Computed values

We ran DFT-r2SCAN on tetragonal YZr2Al2 in P4/mbm and found that its C11 is 175 GPa, its C12 is 47.4 GPa, its C13 is 60.3 GPa, its C33 is 135 GPa, its C44 is 74.7 GPa and its C66 is 64.9 GPa.
When Ca2Rh2Ga3Sn in Cm is calculated with DFT-r2SCAN, the C46 is 4.0 GPa.
When monoclinic Sb3Te2Se2 in C2/m is calculated with r²SCAN+rVV10, the C11 is 51.3 GPa, the C12 is 38.0 GPa, the C13 is 22.4 GPa, the C22 is 50.4 GPa, the C23 is 23.9 GPa and the C33 is 44.1 GPa.
When tetragonal Sc5SbTe4 in I4/m is calculated with r²SCAN+rVV10, the C11 is 145 GPa, the C12 is 40.4 GPa, the C13 is 21.8 GPa, the C33 is 168 GPa, the C44 is 21.1 GPa and the C66 is 37.4 GPa.
We ran DFT-r2SCAN on monoclinic La3Al2Ge4 in C2/m and found that its C44 is 17.2 GPa, its C55 is 32.6 GPa, its C66 is 50.9 GPa, its C15 is 7.6 GPa, its C25 is 3.0 GPa and its C35 is -5.6 GPa.
We ran DFT-r2SCAN on monoclinic lanthanum orthotantalate and found that its C46 is -7.8 GPa.
When trigonal AgScTe2 in P-3m1 is calculated with r²SCAN+rVV10, the C11 is 93.0 GPa, the C12 is 43.2 GPa, the C13 is 44.1 GPa, the C33 is 90.9 GPa, the C44 is 20.9 GPa and the C14 is 3.0 GPa.
We ran r²SCAN+U on triclinic La2FePtO6 in P-1 and found that its C11 is 227 GPa, its C12 is 165 GPa, its C13 is 103 GPa, its C22 is 282 GPa, its C23 is 121 GPa and its C33 is 214 GPa.